Simulation summary

| Compound | Space group | Case | Theory | Remark | Isotropic hyperfine interaction with the ²⁹Si nucleus [MHz] | ²⁹Si dipolar hyperfine coupling T (A∥ = a_iso + 2T) [MHz] |
|---|---|---|---|---|---|---|
| 4H-silicon carbide | #186 | substitutional vanadium impurity at the silicon site complexed with a substitutional boron impurity at the silicon site, 4H polytype, charge -1, spin 1/2, on the hexagonal site of Si and the quasi-cubic site of Si, about C1 symmetry, nucleus: Si with 4 C at 1.86 to 1.89 Å, 3.09 Å from the atom with the most spin | DD-PBE0 on HSE06 geometries | the isotropic part lacks core polarization | -33.1 | -1.72 |